DFT results

Al2Ga3P2As3(11-20) surface (R3m, rhombohedral), film thickness 8.0 Å
functional: DFT (PBE)
calculated energy gap: 1.15 eV

Al4Ag3(11-20) surface (R3m, rhombohedral), film thickness 7.3 Å
functional: DFT (PBEsol)
surface energy per unit area: 1.07 J m-2